free-standing ZrO<sub>2</sub> slab (parent phase: polar orthorhombic Pca21, orientation: (011), cation layers: 8), polar axis along c, 3 O per surface replaced by 2 F each, per 38 Å² cell | one-shot HSE06 on r2SCAN+rVV10 orbitals and geometries (remark: not checked against measurements; includes the effect of the field from its faces' net charge) | surface excess energy per unit area, averaged over the top and bottom surfaces and referenced to the crystal and free HF and H<sub>2</sub>O at 0 K -0.818 J m⁻² | energy measured from bulk monoclinic (P21/c) and reservoirs of free HF and H<sub>2</sub>O at 0 K -179.1 meV per cation
the gas-phase protolysis Ir(acac)3 + CH3OH → Ir(CH3O)(acac)2 + Hacac, Hacac: acetylacetone (enol), acac: acetylacetonate | PBE0-D3(BJ)//ωB97X-D3(BJ) (remark: the same calculation in ωB97M-V missed its lab check on activation energies; the saddle lies below the separated products) | singlet TS enthalpy relative to isolated reactants (T = 298 K) 89.2 kJ/mol
2H-WS2 in P63/mmc, vacancy of W next to interstitial H, 2H polytype, at the measured lattice, charge -1, Cs symmetry, local vibrational mode: the 3rd highest of 3, a bend or wag of H across its bond to S | r2SCAN (remark: the ground state's spin is unsure) | harmonic wavenumber 686 1/cm | harmonic vibrational frequency of the deuterated defect (H → D) 500 1/cm | harmonic frequency with ³⁴S substituted for ³²S at a site 1.35 Å from the defect's H 685 1/cm
4H-SiC in P63mc, Mg on Si's site next to Mg on Si's site, on the hexagonal site of Si and the quasi-cubic site of Si, net spin 5 μB at charge +1 and 4 μB at charge 0, in a metastable form at charge 0 | HSE06 (remark: the spin is unsure; such energies were too low in their lab check) | vertical emission energy for radiative electron capture at charge state +1 2.60 eV | vertical excitation energy from the defect level to the CBM, initial charge state 0 3.13 eV | vertical photoionisation energy for hole release from charge state +1 0.54 eV
the reaction cyclo[C(CH2CH3)(SiCl2)CHCHCHCH]* → cyclo[C(CH2CH3)(SiCl)CHCHCHCH]* + Cl* on Ni/Si-terminated NiSi(010) (axes b < a < c) | rev-vdW-DF2 (remark: the saddle has no imaginary mode on a rigid slab) | TS Si···Cl distance (bond cleavage) 2.69 Å | net atomic Bader charges summed over the adsorbate in the transition state -1.57 e | ΔZPE‡ (forward) -0.02 eV
α-Al2O3 in R-3c, Na on Al's site, net spin 3 μB at charge +1 and 2 μB at charge 0 | r2SCAN (remark: the spin is unsure; such barriers missed their lab check, and real ones can be far lower) | hole capture barrier E<sub>b</sub> (classical, CCD, initial charge state q = 0) 0.06 eV
non-crystalline InGaZnO<sub>4</sub>, reaction Ga-O + CH3OH → Ga-OCH3 + H-O of one molecule with one Ga-O bond, one bond selected for low E<sub>TS</sub>, r = 1.84 Å, CN(attacked Ga) = 4 O, CN(leaving O) = 3 Ga, θ(Ga–O–Ga) = 114° and 152° relative to the bond | transition-state theory on r2SCAN+rVV10 (remark: not checked against measurements; a learned potential made the glass; other bonds change too; the search is unsure in glasses with a metal; the attacked bond doesn't fully break; a higher saddle may lie on the way; no tunnelling or back reaction) | common logarithm of the rate per bond in s⁻¹ at sorption equilibrium with 1 bar of gas at 400 °C -3.5 | common logarithm of the rate per bond in s⁻¹ at sorption equilibrium with 1 bar of gas at 900 °C -0.7
(V_S + O) near the interface of monolayer MoS<sub>2</sub> with an overlying amorphous Al<sub>2</sub>O<sub>3</sub> film, distance to interface 1 = 1.5 Å, in 1L-MoS<sub>2</sub> | r2SCAN+rVV10 (remark: one site in one model; shallow levels aren't counted) | stable charge state q for all Fermi levels in the gap of the MoS<sub>2</sub> monolayer 0.00 e
B3-type GaN with cation-site occupancies of 4.17% Sr and 4.17% Sn, fully relaxed, single Ga<sub>44</sub>Sr<sub>2</sub>Sn<sub>2</sub>N<sub>48</sub> SQS | LDA (remark: not checked against measurements) | energy difference from the wurtzite phase, E − E<sub>wurtzite</sub> 28.0 meV per formula unit
H<sub>3</sub>O⁺-assisted aqueous reaction of HF with the low-k SiOCH model cluster Si(OH)F<sub>2</sub>-CH<sub>3</sub> that breaks the Si–C bond, associative route in 1 M pre-associated etchant with 3 extra explicit solvent waters, an alternative to the lowest-lying route located | ωB97M-V/C-PCM//B3LYP-D4 (remark: this method missed its lab check) | Gibbs energy of activation at 25 °C taken as the largest increase from the reactants or any preceding minimum 159.2 kJ/mol
rhombohedral Bi2Te3 in R-3m, Pd on Bi's site | r2SCAN+rVV10 with HSE06 band edges (remark: spin-orbit coupling matters here, and is left out; less sure for a partly filled d or f shell; a charge may not be stable; this method missed its lab check) | charge-state transition level (-/3-) referenced to the VBM 0.69 eV | charge-state transition level (-/3-) under the CBM 0.16 eV
reaction Ru(cymene)(tmm)* + O* → Ru(cymene)* + CH2C(CH2)CH2O* on Ru(0001) precovered with 5.0 O per nm², 1.59 nm² cell, cymene: p-cymene, tmm: trimethylenemethane | r2SCAN+rVV10//rev-vdW-DF2 (remark: the same calculation in rev-vdW-DF2 missed its lab check on clean surfaces' barriers; a lower minimum lies just before the saddle; DFT didn't follow the whole path) | activation energy relative to the separately adsorbed reactants 0.13 eV
pristine Ir(111), band of the umbrella of CH3 bonded to C (2 modes per cell) at the reacting site after the step ZnEt* → Zn* + Et* (earlier: ZnEt2 dissociates at its bond to Et), in-plane cell area of 1.0 nm² | r2SCAN+rVV10 (remark: not checked against measurements; noisy force constants; the product may have lower forms) | out-of-plane IR intensity per cell 0.1 km/mol
ScF<sub>3</sub>(100) (6-fold coordinated site), reaction Sc(PMe3)2* + 3 F* → Sc vacancy + ScF3(PMe3)2(g) at a top Sc atom (originally bonded to 6 F), surface area of 1.62 nm² per cell | RPBE//r2SCAN+rVV10 (remark: not checked against measurements; a state may be metastable; includes a rearrangement of the surface; the vacancy's form may be peculiar to r2SCAN+rVV10) | desorption energy of the etching product 2.06 eV
rutile TiO<sub>2</sub>, clean (110) surface, ordered monolayer of the amine C4H11N (R-NH2 → RNH2*, R = butyl), areal density 5.23 nm⁻², 2-molecule supercell | rev-vdW-DF2 (remark: not checked against measurements; sensitive to the slab's thickness; not every molecule is bonded to the surface) | monolayer formation energy per molecule from the uncoated substrate and the vapor (negative values favorable) -1.22 eV | reaction energy per unit area relative to the uncoated surface and gas-phase molecules (negative = favorable) -6.4 eV/nm²
a-Al<sub>2</sub>O<sub>3</sub> on a-In<sub>3</sub>GaZn<sub>2</sub>O<sub>8</sub>, Al atom (bonded to 3 O at 1.74 to 1.80 Å and 1 N at 1.80 Å; bonded to the added N; 0.4 Å into the amorphous Al2O3 from the interface) at an O vacancy with added N (charge -1; 0.1 Å into the amorphous In3GaZn2O8 from the interface) in a stack | HSE06 ΔSCF (remark: atoms' shifts narrowly missed their lab check; one small model of the interface; the frozen core made Al's shifts 12% off in test molecules) | Al 2p core-level shift relative to the same atom in the defect-free structure -0.74 eV
fluorinated bixbyite In2O3(111), with 10.1 F per nm², recoil ejection of O from the surface, single recoil event of 7.199 eV, O knocked outward at 0° to the surface normal, starting 1.27 Å below the highest atom, 3 O-In bonds to the substrate, 1.78 nm² supercell at 0 K | r2SCAN molecular dynamics | E<sub>kin</sub>,⊥ of the O atom at 5.89 fs 6.28 eV | E<sub>kin</sub>,⊥ of the O atom at 12.62 fs 3.99 eV | E<sub>kin</sub>,⊥ of the O atom at 19.97 fs 2.07 eV | E<sub>kin</sub>,⊥ of the O atom at 32.21 fs 1.12 eV | E<sub>kin</sub>,⊥ of the O atom at 47.99 fs 0.62 eV | E<sub>kin</sub>,⊥ of the O atom at 68.99 fs 0.36 eV
Ir_Al substitutional defect at the coincidence interface between IrAl(110) and O-terminated SiO<sub>2</sub>(0001) (α-quartz), one antisite in an interface area of 1.27 nm², surface-cell ratio 10:6, relative rotation 0°, mismatch accommodated in SiO<sub>2</sub> (1.4%, -0.6%) | RPBE (remark: not checked against measurements; an idealized interface, with no sites tried inside the SiO2; the partner has distorted) | solute segregation energy to the energetically preferred site from a substitutional site in bulk IrAl (negative if bound) -0.70 eV
hydroxylated β-Ga2O3(010), with 5.8 terminal OH and 5.8 bridging OH per nm², C atom (in C2H5O; bonded to 2 H, O and C) of the adsorbed product of the step OH* + EtOH → OEt* + H2O, coverage 0.73 per nm² | HSE06 ΔSCF on r2SCAN+rVV10 geometries (remark: its lab check passed, but had no case like this; the product may have lower forms) | C 1s BE (vs. E<sub>vac</sub> of the adsorbate-free surface, one-point calibration to experiment) 290.99 eV
Cl diffusion along the Σ13 (510)[001] STGB in bcc Mo | RPBE (remark: the same calculation in r2SCAN missed its lab check) | energy difference between substitutional Cl and the most stable state of Cl there 0.00 eV | energy of interstitial or interstitialcy Cl above the most favourable Cl configuration there 0.26 eV
2H-CdSe (P6₃mc) with Ga substituting for 2.78% of the Cd, 4.9×10²⁰ cm⁻³, ordered neutral dopants, r2SCAN+rVV10 lattice parameters of the pristine host, spin-orbit coupling neglected | r2SCAN (remark: the same calculation in HSE06 missed its lab check) | calculated shift in band-gap energy when the undoped host is given as many electrons, balanced by a uniform positive background charge -0.014 eV | increase in the optical gap ΔE<sub>g</sub>,opt (undoped host, equal electron density in jellium) 1.230 eV | optical effective mass for the same electron doping modelled by a uniform neutralising background instead of dopants 0.332 m0 | unscreened ħω_p (undoped host, same electron count, jellium background) 1.42 eV
cubic boron nitride, copper dopant on a boron site, net spin 1 μB at charge -1 and 0 μB at charge -2 | HSE06 (remark: such values missed their lab check) | E(q = -1, R<sub>eq</sub> of q = -2) − E(q = -1, R<sub>eq</sub> of q = -1) 0.44 eV | dimensionless Huang–Rhys coupling constant S for the defect relaxing in charge state -1 from its charge -2 geometry 3.7 | ħΩ (charge -1, -1/-2 configuration coordinate) 104 meV | E(q = -2, R<sub>eq</sub> of q = -1) − E(q = -2, R<sub>eq</sub> of q = -2) 0.44 eV | dimensionless Huang–Rhys coupling constant S for the defect relaxing in charge state -2 from its charge -1 geometry 3.7 | ħΩ (charge -2, -1/-2 configuration coordinate) 105 meV
gaseous Rh(cod)Br, cod: 1,5-cyclooctadiene | ωB97X-D3(BJ) | total dipole moment 5.89 D
Nb_6 cluster on monolayer MoTe<sub>2</sub>, most stable structure located, not reacted with the substrate | PBEsol (remark: the same calculation in r2SCAN+rVV10 missed its lab check; rests on an intact structure that is metastable against reacting with the surface) | per-atom dissociation energy of the supported cluster into isolated adatoms 2.69 eV | energy required to detach a single atom from the cluster onto the bare surface as an isolated adatom 3.46 eV | energy to split into supported clusters of 4 and 2 atoms 4.98 eV